Computed values

beryllium monoxide (BeO) in #216 was studied in PBE+D3(BJ), where its energy relative to wurtzite equals 6.39 meV atom⁻¹.